When monoclinic La3Ni2Zn2 (C2/m) is calculated with r2SCAN meta-GGA, the ε1 at 633 nm is -6.4 and the imaginary permittivity ε″ at 633 nm is 17.
We ran r2SCAN meta-GGA on tetragonal Co5Zn2GaB2 (P4/mbm) and found that its imaginary part of the interband dielectric function at 3 eV is 9.4 and its imaginary part of the interband dielectric function at 5 eV is 9.3.
We ran r2SCAN meta-GGA on tetragonal Ca2PdCu3As4 (P-4m2) and found that its DOS at the Fermi level is 0.37 per eV per atom.
When monoclinic U2O3Br4 (C2/m) is calculated with r2SCAN+rVV10, the Br 4p orbital occupancy per atom is 5.2 and the Br 4p-band center vs. VBM (occupied states) is -1.82 eV.
When monoclinic digallium pentatelluride (C2/m) is calculated with r2SCAN+rVV10, the main component Vzz of the EFG tensor at Ga is -4.33 ×10²¹ V/m², the asymmetry parameter η of the Ga EFG tensor is 0.24, the Ga NQCC (absolute value) is 17.9 MHz and the highest ν_NQR(Ga) is 9.03 MHz.
We ran HSE06 hybrid DFT on LiBH4 (Pnma) and found that its theoretical bandgap energy is 8.43 eV.
When orthorhombic ZrTi2Ru (Immm) is calculated with r2SCAN meta-GGA, the shear modulus μ is 72.3 GPa, the elastic modulus is 185 GPa, the Poisson ratio is 0.28, the volumetric mass density is 6.94 g/cm3, the bulk modulus B is 141 GPa and the elastic anisotropy index Aᵁ is 0.11.
When tetragonal V2FePtN (P4/mmm) is calculated with r2SCAN meta-GGA, the V 3d orbital occupancy per atom is 3.8, the occupied V 3d band centre relative to EF is -2.31 eV, the Fe 3d orbital occupancy per atom is 6.5, the occupied Fe 3d band centre relative to EF is -3.24 eV, the Pt 5d orbital occupancy per atom is 9.0 and the occupied Pt 5d band centre relative to EF is -3.84 eV.
When tetragonal BaMg2In (P4/nmm) is calculated with r2SCAN meta-GGA, the ε1 at 633 nm is -11 and the imaginary permittivity ε″ at 633 nm is 20.
We ran r2SCAN meta-GGA on orthorhombic TiNb2Ge (Cmcm) and found that its formation energy from the elements is -0.41 eV/atom.
When tetragonal La2AuZn4Si3 (P-4m2) is calculated with r2SCAN meta-GGA, the main component Vzz of the EFG tensor at La is -5.10 ×10²¹ V/m², the asymmetry parameter η of the La EFG tensor is 0.64, the La NQCC (absolute value) is 25.4 MHz and the highest ν_NQR(La) is 5.21 MHz.
When tetragonal CuGaRhO4 (P4122) is calculated with r2SCAN meta-GGA, the shear modulus μ is 65.3 GPa, the elastic modulus is 175 GPa, the Poisson ratio is 0.34, the volumetric mass density is 6.75 g/cm3, the bulk modulus B is 171 GPa and the elastic anisotropy index Aᵁ is 0.46.
When tetragonal ScCrRu4Ga2 (P4/mmm) is calculated with r2SCAN meta-GGA, the plasma energy ħω_p is 3.36 eV, the rms Fermi velocity ⟨v_F²⟩^(1/2) is 3.00 ×10⁵ m/s, the resistivity–mean free path product (ρλ) is 15.0 ×10⁻¹⁶ Ω m², the minimum plasma frequency is 2.66 eV, the largest principal plasma frequency is 3.67 eV and the ρ × λ (best axis) is 12.9 ×10⁻¹⁶ Ω m².
We ran r2SCAN meta-GGA on triclinic ZnSnP2O7 (P-1) and found that its volume is 14.3 Å³ per atom.
We ran HSE06 hybrid DFT on orthorhombic TiRh8Sn2 (Immm) and found that its theoretical bandgap energy is 0.00 eV.
We ran r2SCAN+rVV10 on monoclinic Rb3TlNp2Se6 (C2/m) and found that its electron effective mass along [010] is 6.0 m_0 and its electron mass 20° off the [101] direction is 21 m_0.
We ran r2SCAN meta-GGA on triclinic KMn5S8 (P-1) and found that its minimum Mn–S interatomic distance is 2.31 angstrom and its minimum K–S interatomic distance is 3.22 angstrom.
We ran r2SCAN+rVV10 on monoclinic HfTi4Te8 (C2) and found that its occupied Te 5p band centre relative to EF is -3.26 eV.
When 4H-ZnSe (P63mc) is calculated with r2SCAN + SOC, the split-off energy Δso is 0.37 eV, the hole-band spin splitting is 0.00 meV and the conduction-band spin splitting is 0.00 meV.
We ran r2SCAN meta-GGA on cubic tungsten dinitride (Fd-3m) and found that its theoretical minimum direct band gap with spin-orbit coupling is 0.90 eV.
When monoclinic K3Zn2PtO6 (C2/m) is calculated with r2SCAN meta-GGA, the Fermi-level density of states g(EF) in the presence of SOC is 0.55 per eV per atom and the SOC-corrected cohesive energy is 3.64 eV/atom.
When orthorhombic MoCo2 (Cmcm) is calculated with r2SCAN meta-GGA, the maximum spin moment within an atomic sphere is 1.43 μB.
We ran r2SCAN+U on monoclinic Cs3Tl2PuO6 (C2/m) and found that its Pu 6d orbital occupancy per atom is 1.7, its Pu 6d-band center vs. VBM (occupied states) is -3.08 eV, its Pu 5f orbital occupancy per atom is 4.7, its Pu 5f-band center vs. VBM (occupied states) is -1.49 eV, its O 2p orbital occupancy per atom is 4.7 and its O 2p-band center vs. VBM (occupied states) is -1.54 eV.
We ran r2SCAN+rVV10 on tetragonal Ag2CuGeTe4 (I-4) and found that its absorption cross section per unit volume of a small sphere in water from 400 to 700 nm is 11 μm²/μm³ and its absorption cross section per unit volume of a small sphere in water from 700 to 1350 nm is 11 μm²/μm³.
When hexagonal Cr4InGeN2 (P-6m2) is calculated with r2SCAN meta-GGA, the 450 nm reflectance is 50 %, the 550 nm reflectance is 49 %, the 633 nm reflectance is 51 % and the 650 nm reflectance is 51 %.
When RbKUF6 (P-31c) is calculated with r2SCAN+U, the K NQCC (absolute value) is 2.47 MHz, the highest ν_NQR(K) is 1.24 MHz, the main component Vzz of the EFG tensor at F is 1.99 ×10²¹ V/m² and the asymmetry parameter η of the F EFG tensor is 0.26.
When Mg3Ni4In2 (P-3m1) is calculated with r2SCAN meta-GGA, the hyperbolic window width is 0.00 eV and the mean interband ε″ (800–2500 nm) is 16.
We ran r2SCAN + SOC on tetragonal Hf5Mn4Ag (P4/mmm) and found that its magnetocrystalline anisotropy constant is 10.2 MJ/m³, its magnetic anisotropy energy (MAE) is 5.6 meV per magnetic atom, its magnetic anisotropy field HK is 76 T, its magnetic hardness parameter κ is 10.56, its upper limit of the energy product is 23 kJ/m³ and its spin-only saturation magnetization μ₀M_s is 0.34 T.
We ran r2SCAN meta-GGA on hexagonal La3Mg3PtIn2 (P-62m) and found that its In 5s orbital occupancy per atom is 1.3, its occupied In 5s band centre relative to EF is -5.24 eV, its In 5p orbital occupancy per atom is 2.7 and its occupied In 5p band centre relative to EF is -1.13 eV.
When monoclinic Sc8Ag2Zn (C2/m) is calculated with r2SCAN meta-GGA, the perceptual lightness L* is 75, the CIELAB a* is 2, the color parameter b* is 3 and the C* value in CIELAB color space is 4.
When monoclinic SrPb2OsO6 (P21/c) is calculated with r2SCAN meta-GGA, the Os-site μ_spin magnitude (incl. SOC) is 0.87 μB and the total ms (with SOC) is 1.90 μB per formula unit.
When Hf3TiZn12 (P4/mmm) is calculated with r2SCAN meta-GGA, the Fermi-level density of states g(EF) in the presence of SOC is 0.56 per eV per atom and the SOC-corrected cohesive energy is 2.74 eV/atom.